We ran r2SCAN-D4//ωB97X-D3(BJ) on the gas-phase ion-pair formation e⁻ + RhH(PF3)4 → RhH(PF3)3⁺ + PF3⁻ + e⁻ (remark: not checked against measurements) and found that its thermochemical threshold energy at 0 K is 10.01 eV. When an O atom (bonded to 3 In; 3.95 Å from the defect) at an O vacancy holding two H (charge +2; as one H on metal and a hydroxyl; the missing O was bonded to 4 In; nearest metals In at 2.1 Å, In at 2.3 Å, In at 2.6 Å, In at 2.6 Å and In at 3.3 Å) in amorphous In-Ga-Zn-O (In:Ga:Zn = 4:2:3) is calculated with HSE06 on r2SCAN geometries (remark: such values missed their lab check; a learned potential made the glass), the quadrupole coupling C_Q of ¹⁷O is 2.90 MHz. We ran r2SCAN-D4//PBE0-D3(BJ) on the gas-phase reaction SiH3Br → SiH2 + HBr and found that its reaction enthalpy at 298 K is 330.0 kJ/mol. We ran DD-PBE0 on interstitial H in amorphous In-Ga-Zn oxide (In:Ga:Zn = 5:1:3) (mean over sites) (remark: a learned potential made the glass; not checked against measurements; only 4 of 24 sites gave a value; in r2SCAN it would probably ionise first at some sites; a larger cell would probably lower r2SCAN's barrier at most sites) and found that its lowest single-hop barrier (charge -1, from H on metal to a hydroxyl) is 0.99 eV.